## BaSrCaMg (Pm, monoclinic), 2/2 superlattice
PBEsol results
average distance d_avg from Ca to the 13 nearest atoms: 4.012 Å
average distance d_avg from Sr to the 13 nearest atoms: 4.047 Å

## Ni2SnTe2, sheet
HSE06+D3(BJ) results
computed band gap E_g: 0.00 eV

## MoPt2-type WPt2
PET-MAD-S 1.6 (machine-learned potential) results
enthalpy of formation: -0.35 eV/atom

## Heusler FeCo2Ga
AM05 results
magnetization M: 1.26 μB per atom
measured: saturation moment per atom = 1.3 μB (low temperature compared to Tc, SQUID magnetometry)

## Na2SrSeS (P-3m1, trigonal), 2/2 superlattice
HSE06 results
V/N: 26.2 Å^3/atom

## TaCoMo (P-4m2, tetragonal), 2/2 superlattice
MS-B86bl results
remark: doubtful: it includes the strain energy of another functional's geometry
enthalpy of formation: 0.03 eV/atom

## Pd3Ag2Sb (Cmmm, orthorhombic)
r2SCAN results
unit cell dimension a: 4.352 Å
b lattice parameter: 12.90 Å
unit-cell parameter c: 3.590 Å
density: 10.82 g cm⁻³
average nearest-neighbor distance: 2.752 Å
average distance d_avg from Ag to the 12 nearest atoms: 2.903 Å

## TiPt4 (R-3m)
PBEsol results
V/N: 15.0 Å^3/atom

## Pt2SnGeO2 (Pc, monoclinic), 1/1 superlattice
MACE-MPA-0 (machine-learned potential) results
K_0: 119 GPa

## zinc-blende HgSe (F-43m, cubic)
PBEsol results
computed band gap E_g: 0.00 eV
measured: band gap = 0.0 eV (zero-gap material)

## U2AsPS2 (P4/nmm, tetragonal), 2/2 superlattice
PBEsol+SOC results
remark: doubtful
density of states N(E) averaged over approximately E_F ± 0.4 eV: 1.385 states/eV per atom
largest local spin magnetic moment μ_spin: 1.433 Bohr magnetons
maximum absolute m_orb over all atomic sites: 1.763 Bohr magnetons

## Cd2ScN (R-3m, rhombohedral)
OFR2 results
remark: doubtful: it includes the strain energy of another functional's geometry
enthalpy of formation: 0.26 eV/atom

## fluorite-type NiSi2
HSE06 results
computed band gap E_g: 0.00 eV

## Zr2HfTiSi4 (P21, monoclinic), 2/2 superlattice
LAK results
computed band gap E_g: 0.00 eV

## Ga (Cmcm, orthorhombic)
SOGGA results
density of states N(E) averaged over approximately E_F ± 0.4 eV: 0.345 states/eV per atom

## In2AlPBi2 (I-4m2, tetragonal)
r2SCAN results
unit cell dimension a: 4.467 Å
unit-cell parameter c: 19.09 Å
density: 6.152 g cm⁻³
average nearest-neighbor distance: 2.682 Å
average distance d_avg from Al to the 4 nearest atoms: 2.736 Å